Computed values

| Compound | Symmetry | Theory | Tuned share of exact exchange at short range [%] | Spread of the Wannier function that it's tuned on [Å²] |
|---|---|---|---|---|
| orthorhombic SnHgCs2Te4 | Fddd | an optimally tuned hybrid (PBE-based) | 32.1 | 3.42 |